phonons alone in PBEsol, at 300 K predicts that LiGa (No. 227) has an electron MFP at 300 K of 25.6 nm.
phonons alone in r2SCAN, at 300 K gives Pd₅Ga₃ (No. 55) an electron MFP at 300 K of 6.12 nm and a phonon-limited electrical resistivity at 300 K (r2SCAN, including any spin-orbit correction) of 34.19 μΩ cm.
phonons alone in PBEsol, at 300 K gives La₃Ni₄Ge₄ (No. 71) an electron MFP at 300 K of 2.3 nm.
phonons alone in PBEsol, at 300 K predicts that B2 PdBe (Pm-3m) has an electron MFP at 300 K of 12.8 nm.
the Boltzmann equation for a metal (on r2SCAN's electron-phonon coupling, with PBEsol's spin-orbit correction) gives titanium tin carbide MAX phase an electron MFP at 300 K of 9.9 nm, an electron-phonon resistivity ρe-ph at T = 300 K of 14.30 μΩ cm, a r2SCAN square-wire resistivity ρ (w = 8 nm, T = 300 K, any SOC correction included) of 20.7 μΩ cm, an electron Drude lifetime τD at T = 300 K from r2SCAN, with spin–orbit correction if any of 16.3 fs, a ratio of worst-direction to best-direction resistivity in r2SCAN, after any SOC correction of 2.66 and a phonon-limited resistivity at 300 K along the most conductive direction (r2SCAN, with any spin-orbit correction) of 11.32 μΩ cm.
phonons alone in PBEsol, at 300 K predicts that ε-titanium(II) oxide has an electron MFP at 300 K of 21.5 nm.
phonons alone in PBEsol, at 300 K gives BaMg₂Sn₂ (No. 129) an electron MFP at 300 K of 8.6 nm.
phonons alone in PBEsol, at 300 K gives Pd₈In₂As (No. 123) an electron MFP at 300 K of 19.7 nm.
phonons alone in PBEsol, at 300 K predicts that Y3Se2S2 (C2/m) has an electron MFP at 300 K of 8.9 nm.
phonons alone in r2SCAN, at 300 K predicts that NiPt₃Si₄ (No. 11) has an electron MFP at 300 K of 7.9 nm.
phonons alone in r2SCAN, at 300 K predicts that Sc₂MgO (No. 166) has an electron MFP at 300 K of 4.6 nm.
phonons alone in r2SCAN, at 300 K gives SmPd₂Ga (No. 62) an electron MFP at 300 K of 4.21 nm and a phonon-limited electrical resistivity at 300 K (r2SCAN, including any spin-orbit correction) of 50.91 μΩ cm.
phonons alone in r2SCAN, at 300 K predicts that Sc3MgRh4 (R-3m) has an electron MFP at 300 K of 30.4 nm and an electron-phonon resistivity ρe-ph at T = 300 K of 5.22 μΩ cm.
the Boltzmann equation for a metal (on r2SCAN's electron-phonon coupling, with PBEsol's spin-orbit correction) gives AuCdIn (No. 216) an electron MFP at 300 K of 16.0 nm, a phonon-limited electrical resistivity at 300 K (r2SCAN, including any spin-orbit correction) of 6.52 μΩ cm, a r2SCAN square-wire resistivity ρ (w = 8 nm, T = 300 K, any SOC correction included) of 18.5 μΩ cm, an electron Drude lifetime τD at T = 300 K from r2SCAN, with spin–orbit correction if any of 11.8 fs, a ratio of worst-direction to best-direction resistivity in r2SCAN, after any SOC correction of 1.00 and a phonon-limited resistivity at 300 K along the most conductive direction (r2SCAN, with any spin-orbit correction) of 6.52 μΩ cm.
phonons alone in PBEsol, at 300 K gives C16 Zr2Ni (I4/mcm) an electron MFP at 300 K of 2.2 nm.
phonons alone in PBEsol, at 300 K gives BaAgO₂ (No. 123) an electron MFP at 300 K of 13.2 nm.
phonons alone in PBEsol, at 300 K predicts that PaCu₂In (No. 225) has an electron MFP at 300 K of 8.9 nm.
phonons alone in r2SCAN, at 300 K gives La₂Pd₁₅Ag₂ (No. 166) an electron MFP at 300 K of 3.7 nm and an electron-phonon resistivity ρe-ph at T = 300 K of 58.73 μΩ cm.
phonons alone in PBEsol, at 300 K gives NbMoGaC (No. 164) an electron MFP at 300 K of 4.7 nm.
the Boltzmann equation for a metal (on r2SCAN's electron-phonon coupling, with PBEsol's spin-orbit correction) gives Sc3SnC (Pm-3m) an electron MFP at 300 K of 8.0 nm, an electron-phonon resistivity ρe-ph at T = 300 K of 25.48 μΩ cm, a r2SCAN square-wire resistivity ρ (w = 8 nm, T = 300 K, any SOC correction included) of 58.7 μΩ cm, an electron Drude lifetime τD at T = 300 K from r2SCAN, with spin–orbit correction if any of 21.3 fs, a ratio of worst-direction to best-direction resistivity in r2SCAN, after any SOC correction of 1.00 and a phonon-limited resistivity at 300 K along the most conductive direction (r2SCAN, with any spin-orbit correction) of 25.48 μΩ cm.
phonons alone in r2SCAN, at 300 K predicts that YNiGe₂ (No. 63) has an electron MFP at 300 K of 6.1 nm and an electron-phonon resistivity ρe-ph at T = 300 K of 26.03 μΩ cm.
phonons alone in r2SCAN, at 300 K gives YSi3 (I4/mmm) an electron MFP at 300 K of 5.1 nm and an electron-phonon resistivity ρe-ph at T = 300 K of 39.63 μΩ cm.
phonons alone in PBEsol, at 300 K gives ZrAl₄C₄ (No. 164) an electron MFP at 300 K of 9.0 nm.
phonons alone in PBEsol, at 300 K gives HoRu2SiC (Cmcm) an electron MFP at 300 K of 4.9 nm.
phonons alone in r2SCAN, at 300 K gives Ti₂BN (No. 63) an electron MFP at 300 K of 6.5 nm and an electron-phonon resistivity ρe-ph at T = 300 K of 28.42 μΩ cm.
phonons alone in PBEsol, at 300 K gives Pd₅ZnP (No. 123) an electron MFP at 300 K of 12.2 nm.
phonons alone in r2SCAN, at 300 K predicts that La₂MgAl₃ (No. 166) has an electron MFP at 300 K of 6.3 nm and an electron-phonon resistivity ρe-ph at T = 300 K of 34.22 μΩ cm.
phonons alone in PBEsol, at 300 K predicts that Sc₃SnB (No. 221) has an electron MFP at 300 K of 9.8 nm.
phonons alone in r2SCAN, at 300 K gives PdGe2 (Pnnm) an electron MFP at 300 K of 7.5 nm and an electron-phonon resistivity ρe-ph at T = 300 K of 19.64 μΩ cm.
phonons alone in r2SCAN, at 300 K predicts that LaCuGaGe (No. 63) has an electron MFP at 300 K of 6.5 nm and an electron-phonon resistivity ρe-ph at T = 300 K of 29.40 μΩ cm.
phonons alone in PBEsol, at 300 K gives Ca₂PdGe₃ (No. 191) an electron MFP at 300 K of 10.3 nm.
phonons alone in r2SCAN, at 300 K gives Y6In3O2 (I4/mmm) an electron MFP at 300 K of 7.51 nm and a phonon-limited electrical resistivity at 300 K (r2SCAN, including any spin-orbit correction) of 75.32 μΩ cm.